DFT results

Compound  Space group  Case  Functional  Remark  Result
ordered Mg₀.₈Cd₀.₂S (112̄0)  R3m  6.1 Å film  revTPSS  doubtful: it includes the strain energy of another functional's geometry  γ_surf 0.57 J/m^2
InSbTe₃  P1̄  -  DFT-PBE  -  near-Fermi-level density of states (DOS, window half-width ≈ 0.4 eV) 0.381 states/eV per atom
HfTa2Nb3N6  Pm  -  DFT-PBEsol  -  unit cell dimension a 2.978 Å; unit-cell parameter b 5.509 Å; unit cell dimension c 7.883 Å; mass density 11.81 g/cm3; average nearest-neighbor distance 2.185 Å; mean nearest-neighbour (NN) distance of hafnium for a coordination number of 6 2.238 Å
ordered In₀.₅Al₀.₅Sb (112̄0)  P3m1  6.7 Å film  r2SCAN+D4  -  VBM depth below vacuum 5.15 eV